Formula	measured	Theory	Theoretical band gap [eV]
fluorite CaF2	band gap 12.1 eV	B3LYP	9.50